DFT results

With M06-SX, we obtain for AlIn<sub>3</sub>NPAs<sub>2</sub> in Pmm2 a calculated band gap of 0.2 eV.